Simulation summary

DD-PBE0 on HSE06 geometries predicts that the Mg-vacancy pair (MgGa–VP) in zincblende gallium monophosphide (charge -1, spin 1/2, about Cs symmetry, nucleus: Ga with 3 P at 2.38 to 2.46 Å, 3.62 Å from the atom with the most spin, mean of 2 alike) (remark: the isotropic part lacks core polarization) has an A_iso(⁶⁹Ga) of 343 MHz and a Ga-69 dipolar hyperfine constant A_dip (A∥ = A_iso + 2A_dip) of 10.2 MHz.
r2SCAN on HSE06 geometries gives Ga-site Ir (IrGa) in wurtzite gallium mononitride (P6₃mc) (charge +1, spin 1/2, about Cs symmetry, nucleus: Ga with 4 N at 1.93 to 1.94 Å, 3.26 Å from the atom with the most spin, mean of 2 alike) (remark: the isotropic part lacks core polarization; in a test radical the isotropic part was over 25% off the all-electron value) an A_iso(⁶⁹Ga) of 23.9 MHz and a Ga-69 dipolar hyperfine constant A_dip (A∥ = A_iso + 2A_dip) of 3.86 MHz.
r2SCAN on HSE06 geometries predicts that the As-O pair (AsGa–OAs) in cubic gallium monoarsenide (charge 0, spin 1/2, about C3v symmetry, nucleus: Ga with 1 O at 1.98 Å and 3 As at 2.45 to 2.51 Å, 3.82 Å from the atom with the most spin, mean of 3 alike) (remark: this charge is never the stable one; the cell is far too small for this state; the isotropic part lacks core polarization; in a test radical the isotropic part was over 25% off the all-electron value) has an A_iso(⁶⁹Ga) of 421 MHz and a Ga-69 dipolar hyperfine constant A_dip (A∥ = A_iso + 2A_dip) of 5.76 MHz.
DD-PBE0 on HSE06 geometries predicts that the Li-Zn pair (LiGa–ZnGa) in monoclinic gallium sesquioxide (charge 0, spin 1/2, on the Ga site with 4 O at a mean 1.84 Å and the Ga site with 4 O at a mean 1.84 Å, about C1 symmetry, nucleus: Ga with 4 O at 1.83 to 1.86 Å, 3.2 Å from the atom with the most spin) (remark: the isotropic part lacks core polarization) has an A_iso(⁶⁹Ga) of -40.7 MHz and a Ga-69 dipolar hyperfine constant A_dip (A∥ = A_iso + 2A_dip) of 0.67 MHz.